* InGa2AlP4 (Aem2): DFT-PBE formation energy referenced to the Pmm2 phases of Ga3AlP4 and In3AlP4 6.984 meV per atom
* ordered In0.375Ga0.375Al0.25P (C2): DFT-PBEsol (remark: doubtful: it includes the strain energy of another functional's geometry) formation energy referenced to the Pmm2 phases of Ga3AlP4 and In3AlP4 5.128 meV per atom